First-principles data

- Ti2SiC (P4/mmm), +1% uniaxial strain along [100], other dimensions held: DFT-LDA (remark: without LO-TO splitting) highest phonon wavenumber at q = 0 (without LO–TO splitting) 561 cm^-1
- AlIn₃As₂SbP (Cm, #8): mBEEF effective mass of electrons 0.05 m₀
- In₂Zn₂CdO₆ (R3m, #160), at 10 GPa: r2SCAN meta-GGA lowest zone-center optical phonon frequency (negative if imaginary) 30.73 cm^-1
- Al₅In₂As₄Sb₃ (R3m, #160), on the lattice of Ga2Al5As4Sb3: LC-ωPBE calculated bandgap 4.45 eV